{"compound": "silicon carbide (SiC)", "space_group": "P6_3mc", "system": "4H structure, tensile strain applied along [10-11], other strain components free to relax", "method": "HSE06 on r²SCAN geometries", "remark": "the same calculation in r2SCAN missed its lab check", "ideal tensile strength estimated at the r2SCAN peak strain [GPa]": 56.2}
{"compound": "a-Si3N4 with 4.3 NH2/nm² and 4.3 NH/nm²", "system": "inhibitor layer of ethanethiol (bound by EtSH + NH2* → C2H5S* + NH3), supercell area of 1.16 nm²", "method": "optB88-vdW//r²SCAN+rVV10", "remark": "r2SCAN+rVV10 missed its lab check on layers' densities and losses; one patch of a glass that a learned potential made; the slab has a lower form; this layer may not form", "reaction energy per added molecule from 0 to 0.9 per nm² [eV]": -0.40, "reaction energy per added molecule from 0.9 to 1.7 per nm² [eV]": -0.26, "reaction energy per added molecule from 1.7 to 2.6 per nm² [eV]": -0.25, "reaction energy per added molecule from 2.6 to 3.4 per nm² [eV]": -0.20, "reaction energy per added molecule from 3.4 to 4.3 per nm² [eV]": 0.43}